## Ba2HfZrO6 (P4/mmm)
DFT-r2SCAN results
calculated band gap: 3.9 eV

## BaMgSiH (P4/nmm, tetragonal)
r2SCAN+rVV10 results
volume per atom: 23 A^3/atom

## Rb2TiF6 (P-3m1, trigonal)
DFT-r2SCAN results
ε_∞: 2.27
min ω_opt(Γ): 73 cm^-1
top of the phonon spectrum at Γ with the LO–TO correction applied: 664 cm^-1

## Cs5AcTe8 (I-4, tetragonal)
DFT-HSE06 results
calculated min. direct gap: 1.63 eV